Crystal & Space group & Case & Functional & Remark & Largest spin moment on one atom [μB] \\
\hline
tetragonal RuCaO4 & I41 & - & r²SCAN & - & 0.905 \\
RbGdO2 & R-3m & (11-20) surface, 7.0 Å film & HSE & - & 6.905 \\
tetragonal MnTl2SiSe4 (100) & I-42m & film thickness 4.0 Å & vdW-DF-cx & not the ground state & 4.418 \\
tetragonal MnLu2Se4 & I41/amd & - & r²SCAN & - & 4.486 \\